Calculated properties

Q: What does r2SCAN on HSE06 geometries give for Cu_Si in 4H-SiC (P6₃mc) (4H polytype, charge 0, spin 3/2, on the hexagonal site of Si, about C3v symmetry, nucleus: Cu with 4 C at 2.01 to 2.02 Å, part of the defect and with the most spin) (remark: transition-metal guests' couplings missed their lab check; the orbital term is left out, and may be large)?
A: The axial hyperfine parameter b of copper-63 (A∥ = a_iso + 2b) is -0.14 MHz.

Q: What does B2GP-PLYP-D3(BJ)//ωB97X-D3(BJ) give for the process e⁻ + SnH(OH)₂ → SnH(OH) + OH⁻ (dissociative attachment, gas phase) (remark: not checked against measurements)?
A: The thermochemical threshold at 0 K is 0.59 eV.

Q: What does r2SCAN on HSE06 geometries give for a nearest-neighbor Hᵢ–C_Si pair in beta-Si₃N₄ (P6₃/m) (charge 0, spin 1/2, about Cs symmetry, nucleus: C with 3 N at 1.44 to 1.47 Å, part of the defect and with the most spin) (remark: this charge is never the stable one)?
A: The site spin magnetisation (Voronoi-cell integration) is 0.619 electrons.

Task: estimate the r2SCAN meta-GGA result for Wᵢ in cubic diamond (C) (at the global minimum of its migration energy profile) (remark: a rival form or path lies close; this method missed its lab check).
Answer: relaxation volume in charge state 0 24.3 Å^3

Task: estimate the scalar-relativistic r2SCAN result for a pair of neutral Pd and Pt atoms in vacuum (most stable electronic state found).
Answer: splitting between the two lowest-energy electron configurations found (R = 1 Å) 0.43 eV, splitting between the two lowest-energy electron configurations found (R = 1.1 Å) 0.46 eV, splitting between the two lowest-energy electron configurations found (R = 1.2 Å) 0.85 eV, splitting between the two lowest-energy electron configurations found (R = 1.3 Å) 0.10 eV, splitting between the two lowest-energy electron configurations found (R = 1.4 Å) 0.01 eV and splitting between the two lowest-energy electron configurations found (R = 1.5 Å) 0.22 eV

Q: What does transition-state theory on optB88-vdW//r2SCAN+rVV10 give for tetrakis(tert-butoxo)hafnium adsorbed on a full inhibitor layer of ethanol (bound by EtOH → C2H5O* + ½ H2; 6.7 per nm²) on clean tungsten (110) surface (1.48 nm² slab cell, gas phase at 10 Pa) (remark: not checked against measurements; with estimated vibrations)?
A: The log10 θ_mol,eq (fractional, non-reactive) at 250 °C is -7.2.

Q: What does r2SCAN+rVV10 give for an N atom (bonded to 2 H and C, and to Al of the surface) of intact adsorbed MeNH2 on non-crystalline Al₂O₃ carrying 7.2 OH per nm² of surface (adsorbed at a surface density of 0.90 × 10¹⁴ per cm²) (remark: one small patch, and a learned potential made the glass; the surface is metastable, as it has a lower form)?
A: The bonded N–H distance is 1.02 Å, the bonded N–C distance is 1.48 Å, the d(N–Al_surf) is 2.03 Å and the Δz above the uppermost heavy atom of the adsorbate-free surface is 0.0 Å.

Q: What does transition-state theory on rev-vdW-DF2//r2SCAN+rVV10 give for the reaction [C5H7O2]* + TiCl4 → Cl* + [C5H7O2]TiCl3* at a full inhibitor layer of acetylacetone (enol) (bound by Hacac → C5H7O2* + ½ H2; 3.4 per nm²) on TiN (100), bare (1.78 nm² slab cell, gas phase at 10 Pa) (remark: not checked against measurements; from a constrained structure, not a true saddle; in the adsorbed product the ligand only bridges to the surface; other bonds change too; the adsorbed precursor is ionized, so this holds only at about one per cell; the product can fall back, so it assumes a further step that takes 1 s; the top may be a constrained point on the way into the layer; with estimated vibrations)?
A: The lg(r_net / s⁻¹) per site, competing pathways excluded, T = 150 °C is -15.4, the lg(r_net / s⁻¹) per site, competing pathways excluded, T = 250 °C is -13.0 and the lg(r_net / s⁻¹) per site, competing pathways excluded, T = 350 °C is -12.9.

Q: What does a collision-limit estimate on CCSD(T)//PBE0-D3(BJ) give for the gas-phase reaction GaMe2I → GaMe2 + I (remark: not checked against measurements)?
A: The log₁₀ of the upper-bound high-pressure-limit rate coefficient in s⁻¹ at 200 °C is -20.4, the log₁₀ of the upper-bound high-pressure-limit rate coefficient in s⁻¹ at 300 °C is -13.9 and the log₁₀ of the upper-bound high-pressure-limit rate coefficient in s⁻¹ at 400 °C is -9.4.

Task: estimate the optB88-vdW//rev-vdW-DF2 result for the reaction Ta(NH3)* → Ta* + NH3* on N-terminated ε-TaN(10-11) (remark: this method puts whole depositions too far uphill).
Answer: surface reaction energy ΔE, each adsorbate in its own cell -0.04 eV

Task: estimate the B2GP-PLYP-D3(BJ)//ωB97X-D3(BJ) result for the dipolar dissociation (DD) channel e⁻ + AlCl₂(AsH₃) → Cl⁻ + [AlCl(AsH₃)]⁺ + e⁻ (gas phase) (remark: not checked against measurements).
Answer: thermochemical threshold at 0 K 7.40 eV

Q: What does LAK on r2SCAN geometries give for an O atom (bonded to 4 Zn; 3.09 Å from the defect) at an O vacancy holding one H (charge +1; as H on metal; the missing O was bonded to 2 In and 2 Zn; nearest metals Zn at 2.2 Å, In at 2.2 Å, Zn at 2.6 Å, Zn at 2.6 Å and In at 2.7 Å) in amorphous In-Ga-Zn oxide (In:Ga:Zn = 5:1:6) (remark: such values missed their lab check; a learned potential made the glass)?
A: The NQCC C_Q for ¹⁷O is -2.52 MHz.

Q: What does PBEsol on HSE06 geometries give for a nearest-neighbor Fᵢ–Al_Hf pair in monoclinic HfO₂ (P2₁/c) (charge -1, spin 1/2, about C1 symmetry, nucleus: Al with 5 O at 1.83 to 2.13 Å, part of the defect, 3.58 Å from the atom with the most spin) (remark: this charge is never the stable one; the isotropic part lacks core polarization)?
A: The ²⁷Al Fermi contact coupling A_iso is -0.23 MHz and the ²⁷Al anisotropic hyperfine constant b (A∥ = a + 2b) is 0.29 MHz.

Q: What does LAK on r2SCAN geometries give for an O atom (bonded to 3 In and 1 Zn; to 2 In and 1 Zn without the defect; 2.75 Å from the defect) at an O vacancy holding one H (charge +1; as H on metal; the missing O was bonded to 3 In and 1 Zn; nearest metals Zn at 1.6 Å, In at 2.1 Å, In at 2.6 Å, Zn at 3.0 Å and In at 3.0 Å) in a-In–Ga–Zn–O with cation ratio In:Ga:Zn = 5:1:3 (remark: such values missed their lab check; a learned potential made the glass)?
A: The NQCC C_Q for ¹⁷O is -2.09 MHz.

Q: What does RPBE//r2SCAN+rVV10 give for the reaction SiH2(g) → SiH2* (addition to dangling bonds; the Si atom bridges the two sites) at two neighbouring atoms of a step's edge (bare Si and bare Si) on otherwise hydrogen-terminated Si(001) 2x1 surface with non-rebonded SB-type steps (slab model with a 4.73 nm² lateral cell) (remark: r2SCAN+rVV10 missed its lab check on barriers; a barrierless path may exist; a spin crossing wasn't calculated; its electronic state is in doubt)?
A: The forward reaction barrier from the adsorbed state is 0.06 eV.

Task: estimate the r2SCAN with HSE06 band edges result for Niᵢ in rock-salt MgO (growth conditions chosen to minimise the dopant's formation energy, Ni chemical potential 0 eV referenced to the element) (remark: a lower state may be missing; an unsure finite-size correction; not checked against measurements).
Answer: defect formation energy at the valence band maximum (q = +3) 1.61 eV